We ran PET-OMAD-S (machine-learned potential) on a W2MoGe2Si4(100) slab in Fmm2 (6.9-Å-thick slab) and found that its surface energy is 2.04 J/m2.

We ran PBE+D3(BJ) on CdI2-type MgI2 in P-3m1 and found that its lattice constant a is 4.124 Å, its lattice constant c is 6.825 Å, its density is 4.595 g/cm³, its mean distance to the nearest neighbour is 2.912 Å and its mean spacing of the layers is 6.825 Å. In experiments on it, a = 4.15, c = 6.89 Å (CdI2 type (C6)) and the density is 4.43 g/cm³ (298 K).

We ran rev-vdW-DF2 on a free-standing 2D crystal of tin tetrafluoride in I4/mmm (1 monolayer) and found that its energy of formation is -2.37 eV/atom.

We ran PET-OMat-S (machine-learned potential) on CoAgCu2 in P4/mmm (remark: without LO-TO splitting) and found that its top optical phonon is 239 cm-1.

We ran EAM (force field) on an ordered W0.5Mo0.5(001) slab in Imma (13.5-Å-thick slab) and found that its surface energy is 2.40 J/m2.

We ran GGA-PBEsol on Lu substituting for Ca in Ca3NbO4 in Pm-3m (1 in 12) (remark: doubtful) and found that its substitution energy is -0.29 eV.

We ran DFT-LDA on CuIn2O4 in Fd-3m and found that its density of states within about 0.4 eV of the Fermi level is 0.537 states/eV per atom, its spin polarisation near the Fermi level is -59.79 % and its largest spin moment on one atom is 0.548 μB.

When a zinc-blende indium(III) antimonide(110) slab (18.8-Å-thick slab) is calculated with PET-OMat-S+D3(BJ) (machine-learned potential), the surface energy is 0.53 J/m2.

We ran GGA-PBEsol on Y2ScAlO6 in R-3 and found that its lowest optical phonon at the zone centre (negative if imaginary) is 118.3 cm⁻¹.

We ran SevenNet-0 (machine-learned potential) on AlGa3NAs3 in Cm and found that its energy of mixing from Ga4NAs3 and Al4NAs3 in the I-42m structure is -5.725 meV/atom.

We ran WC+SOC on a fcc gold(111) slab (9.4-Å-thick slab) and found that its computed band gap is 0.00 eV. In experiments on bulk Au (Fm-3m), the band gap is 0 eV (a metal, no gap).

When Co2NiCu2 in P3m1 is calculated with PET-OMat-S (machine-learned potential), the elastic constant C44 is 52.91 GPa.

When the (100) surface of Cu3Al2 in C2/m (10.6 Å film) is calculated with GGA-PBEsol, the density of states within about 0.2 eV of the Fermi level is 0.298 states/eV per atom.

When an epsilon-dititanium nitride(100) slab in P42/mnm (12.4-Å-thick slab) is calculated with GGA-PBE, the work function is 3.28 eV.

We ran TPSS on the Si(Ga) defect in ordered In0.5Ga0.25Al0.25Sb in P-4m2 (1/4 substitution) (remark: doubtful: it includes the strain energy of another functional's geometry) and found that its substitution energy is 1.20 eV.

When a LiGe(001) slab in I41/amd (22.9-Å-thick slab) is calculated with GGA-PBEsol, the density of states within about 0.2 eV of the Fermi level is 0.195 states/eV per atom.

When an iron monoboride(001) slab in Pnma (4.0-Å-thick slab) is calculated with GGA-PBEsol, the density of states within about 0.2 eV of the Fermi level is 0.386 states/eV per atom, the spin polarisation near the Fermi level is -35.01 % and the largest spin moment on one atom is 2.221 μB.

When the Ga(Si) defect in wurtzite silicon carbide (1/18 substitution) is calculated with GGA-PBEsol, the substitution energy is 2.57 eV.

We ran DFT-LDA on Rb2H4ZnCdO2I6 in P1 and found that its mean electron mass is 0.29 m_e.

When the Sb(Si) defect in nickel(II) orthosilicate spinel (1/4 substitution) is calculated with GGA-PBEsol (remark: doubtful: the moment doesn't fit the electron count, so bands are partly filled on this k-mesh), the net spin moment of the cell is 15.12 μB and the largest spin moment on one atom is 1.499 μB.

When a neutral Cu interstitial in GaF3 in R-3c (32-atom cell, Ga-rich) is calculated with SevenNet-l3i5 (machine-learned potential), the defect formation energy is 2.65 eV.

We ran GGA-PBEsol on an In2GaAs3(100) slab in I-4m2 (4.2-Å-thick slab) and found that its ionization energy is 5.08 eV.

We ran DFT-LDA on the (111) surface of W in Im-3m (7.4 Å film) (remark: doubtful: it includes the strain energy of another functional's geometry) and found that its surface energy is 4.07 J/m2. In the lab, W (Im-3m) shows a mean surface energy of 2.9 J/m² (crystal-vapour).

We ran GGA-PBEsol on rock-salt hafnium mononitride in Fm-3m and found that its density of states within about 0.4 eV of the Fermi level is 0.301 states/eV per atom and its highest zone-centre vibration of the computed cell is 512.9 cm⁻¹.